Calculated properties

ordered Na<sub>0.25</sub>Li<sub>0.75</sub>NbO<sub>3</sub> (space group C2)
functional: GGA-PBEsol
Debye temperature Θ<sub>D</sub> from the average sound velocity: 402.8 K

ordered In<sub>0.2</sub>Ga<sub>0.8</sub>P<sub>0.6</sub>As<sub>0.4</sub> (space group Cm)
functional: PET-OMAD-S (machine-learned potential)
Debye temperature Θ<sub>D</sub> from the average sound velocity: 329.1 K